compound & system & method & remark & Ga 2p binding energy shift scatter (1σ, 4 sites where the selected atom is Ga) [eV] & In 3d binding energy shift scatter (1σ, 8 sites where the selected atom is In) [eV] & Zn 2p binding energy shift scatter (1σ, 11 sites where the selected atom is Zn) [eV] \\
\hline
amorphous phase of In-Ga-Zn-O with 2:1:3 cation stoichiometry & nearest metal to an H on metal at an O vacancy holding one H (charge -1; with two electrons trapped on metals) & LAK ΔSCF on r2SCAN geometries & not checked against measurements; a learned potential made the glass; most sites may ionize in a larger cell; some sites aren't minima in HSE06; some sites include a lasting rearrangement of the glass; most sites are probably less stable than at charge +1 & 0.20 & 0.40 & 0.27 \\